Calculated properties

## 3-atom Ir cluster on H-covered Ge(100)-(2×1), each dimer atom bearing one H, putative ground state, reactive adsorption included
r²SCAN+rVV10 results
remark: it reacts with the surface, and a lower structure may well be missing
r_min(Ir-Ir) within the cluster: 2.71 Å
distance to the nearest surface H atom: 1.56 Å
net atomic charge summed over the cluster, Bader method: -1.07 e
cluster-projected net spin moment, Hirshfeld scheme: 0.3 μ_B
cluster adhesion energy referenced to the unrelaxed gas-phase cluster in its supported shape (positive means bound): 12.24 eV

## amorphous Al₂O₃ film surface with an areal OH density of 7.2/nm², bis(tert-butylimido)bis(dimethylamido)molybdenum adsorbed on a full inhibitor layer of (dimethylamino)trimethylsilane (bound by SiMe3(NMe2) + H* → SiC3H9* + C2H7N; 2.7 per nm²), surface cell area 1.11 nm², p = 10 Pa
transition-state theory on optB88-vdW//r²SCAN+rVV10 results
remark: not checked against measurements; crowded by its periodic images; one patch of a glass that a learned potential made; the slab has a lower form; with estimated vibrations
lg θ_eq for molecular adsorption at 250 °C, with no reactions considered: -4.3

## dissociation of adsorbed Mo(CH₃NCH₂) into Mo* and CH₃NCH₂* on Mo(321)
rev-vdW-DF2 results
remark: this method puts whole depositions too far uphill
reaction energy relative to isolated adsorbed species, without coadsorbate interactions: 0.03 eV

## alpha-quartz SiO₂ in P3₂21, trigonal, (v_O + v_O) complex, charge +2, atom: Si with 2 O at 1.57 to 1.59 Å and 1 Si at 2.41 Å, 1.3 Å from the defect
r²SCAN ΔSCF results
remark: such values missed their lab check; an unsure alignment; the frozen core may make Si's shifts 10 to 20% too large
Si 2p XPS chemical shift relative to the defect-free host: 1.98 eV
initial-state Si 2p binding-energy shift with respect to the pristine crystal: 2.48 eV

## amorphous HfO₂ film surface with an areal OH density of 6.7/nm², tricarbonyl(trimethylenemethane)ruthenium adsorbed on a full inhibitor layer of aniline (bound by aniline + OH* → C6H6N* + H2O; 4.2 per nm²), less one molecule per cell,, in-plane cell area 1.19 nm²
transition-state theory on HSE06-D3(BJ)//r²SCAN+rVV10 results
remark: not checked against measurements; one patch of a glass that a learned potential made; with estimated vibrations
150 °C rate constant for desorption as the intact molecule, as log10(k/s⁻¹): 12.5

## an isolated pair of neutral Ar and Ti atoms, lowest electronic state found, relative to the separate atoms
scalar-relativistic ωB97M-V results
remark: not checked against measurements
V(r = 3 Å): 0.209 eV

## the gas-phase dissociative ionization e⁻ + ZnF(OH) → ZnF + OH⁺ + 2 e⁻
ωB97M-V//ωB97X-D3(BJ) results
remark: not checked against measurements
E_th (thermochemical, 0 K): 17.09 eV

## gaseous NbMe2, name: dimethylniobium
ωB97M-V//ωB97X-D3(BJ) results
remark: not checked against measurements; a ground state's spin is unsure
electron affinity (adiabatic): 0.58 eV
vertical detachment energy (VDE) of the anion: 0.71 eV